HoCoSn [Pnma, No. 62] by r²SCAN -> E_form -0.51 eV atom⁻¹
PbTi2SnO6 [R3m, No. 160] by r²SCAN -> E_form -2.49 eV atom⁻¹
OsGaP [Aea2, No. 41] by r²SCAN -> E_form -0.16 eV atom⁻¹
Se3S [P3121] by r²SCAN -> E_form 0.03 eV atom⁻¹
HfIr2B2 [Cc, No. 9] by r²SCAN -> E_form -0.76 eV atom⁻¹
Pd3Pt5Se8 [Pmmm, No. 47] by HSE -> E_form -0.49 eV atom⁻¹
Li2In3Ge3 [P-6m2] by r²SCAN -> E_form -0.21 eV atom⁻¹
Gd2Y2O4TeF2 [I4/mmm, No. 139] by HSE -> E_form -3.57 eV atom⁻¹
Ti2WO6 [P-31m, No. 162] by r²SCAN+U -> E_form -2.81 eV atom⁻¹
Ca9N [P-3m1, No. 164], ISPIN = 1 by r²SCAN -> E_form -0.23 eV atom⁻¹
β-MoB [Cmcm, No. 63] by GGA-PBEsol -> E_form -0.55 eV atom⁻¹ [experimental value: MoB (phase not stated): formation enthalpy = -21 kcal/mol (298 K)]
Tl3GeTe3 [R-3, No. 148] by r²SCAN+rVV10 -> E_form -0.25 eV atom⁻¹